| Compound | Space group | Case | Method | Remark | Result |
|---|---|---|---|---|---|
| hafnium oxide | Pca2_1, no. 29 | Y replacing Hf, μ_tot(q = +1) = 2 μB, μ_tot(q = 0) = 1 μB | r2SCAN meta-GGA | the same atoms are lower as another defect; one charge would lose its carrier to a band | mass-weighted displacement ΔQ between charge states +1 and 0 2.50 amu^½ Å; maximum atomic displacement between charge states +1 and 0 0.15 angstrom |
| β-silicon nitride | P6_3/m, no. 176 | Re replacing Si, μ_tot(q = -5) = 2 μB, μ_tot(q = -6) = 1 μB | HSE06 hybrid DFT | an unsure charge correction | mass-weighted displacement ΔQ between charge states -5 and -6 1.54 amu^½ Å; maximum atomic displacement between charge states -5 and -6 0.09 angstrom |
| silicon | - | In-vacancy complex (In_Si–V_Si), μ_tot(q = +1) = 0 μB, μ_tot(q = 0) = 1 μB | DD-r2SCAN | it has rearranged away from the named sites | mass-weighted displacement ΔQ between charge states +1 and 0 0.67 amu^½ Å; maximum atomic displacement between charge states +1 and 0 0.03 angstrom |
| alpha-quartz silica | - | Si interstitial, μ_tot(q = +3) = 1 μB, μ_tot(q = +2) = 0 μB | HISS | one charge is never the lowest (negative U); an unsure charge correction | mass-weighted displacement ΔQ between charge states +3 and +2 3.76 amu^½ Å; maximum atomic displacement between charge states +3 and +2 0.28 angstrom |